Calculated properties

1. rutile-type silica, (100) surface, 4.2 Å thick film: PBEsol+D3(BJ) electron affinity 4.17 eV; vs observed: SiO2 (phase not stated): electron affinity 0.9 eV
2. GaSb (gallium antimonide), (110)-oriented film, ≈9-Å-thick layer: HSE06 electron affinity 3.71 eV
3. orthorhombic Pb$_2$Se$_2$SnTe (Imm2), (010) surface, 9.3 Å thick film: PBE electron affinity 3.74 eV
4. CdI$_2$ (cadmium iodide), $\mathrm{S_{I}}$ center in a sheet, biaxial strain ε$_∥$ = +1%, S doping level 12.5%: r2SCAN (remark: doubtful) electron affinity 6.00 eV
5. trigonal AlAsIn$_2$P$_2$ (P3m1), (11$\bar{2}$0) surface, 4.2 Å thick film: HSE06@PBE electron affinity 3.33 eV
6. SiP, neutral Si-on-P antisite (site 3 of 3) in a sheet, 36-atom cell: HSE06@PBE (remark: doubtful) electron affinity 4.71 eV
7. trigonal AlIn$_2$NP$_2$ (P3m1), (11$\bar{2}$0) surface, 5.8 Å thick film: PBEsol electron affinity 4.52 eV
8. hexagonal STeW (P6$_3$mc), atomically thin sheet, layer count 1: r2SCAN (remark: doubtful) electron affinity 3.00 eV
9. KYS2 (R-3m), (11-20) surface, 8.1 Å film: r2SCAN electron affinity 2.00 eV
10. PbV2O6 (C2/m), sheet, 2 layers: LDA electron affinity 5.88 eV
11. rhombohedral As$_3$Ga$_2$In$_3$P$_2$ (R3m), (11$\bar{2}$0) surface, 6.2 Å thick film: LDA electron affinity 4.73 eV
12. chalcopyrite cadmium tin arsenide, (110) surface, 8.6 Å thick film: PBE electron affinity 4.27 eV; vs observed: CdSnAs2 (I-42d): electron affinity 4.9 eV